First-principles data

Within PBEsol, cubic Rh4CuCoO8 in F-43m (-0.75% uniaxial strain along [001]) is found to have a maximum atom-resolved spin moment of 2.385 μB, a strain energy of 0.214 meV per atom and a longitudinal stress in uniaxial tension (+) or compression (−) of -0.782 GPa.

Within HSE06, triclinic V2NiO6 in P-1 is found to have a maximum atom-resolved spin moment of 1.645 μB.

Within HSE06, cubic FeNaCs2F6 in Fm-3m is found to have a maximum atom-resolved spin moment of 4.340 μB.

Ca2FeTaO6 in P4/mmm was studied in PBE (remark: doubtful), where its maximum atom-resolved spin moment equals 2.782 μB.

CoSO4 in Cmcm (spins alternating (001) planes) was studied in r²SCAN+rVV10, where its maximum atom-resolved spin moment equals 2.720 μB. As measured, CoSO4 (α, Cmcm) has an ordered moment of 3.3 μB (for Co, 4.2 K).

orthorhombic CrCuMgO4 in Pnma was studied in PBE+U, where its maximum atom-resolved spin moment equals 1.890 μB.

Within PBE, rhombohedral AuNi6Mg2K4 in R-3m is found to have a maximum atom-resolved spin moment of 0.220 μB.

Within LDA, a two-dimensional crystal of CoBr2 is found to have a maximum atom-resolved spin moment of 0.814 μB.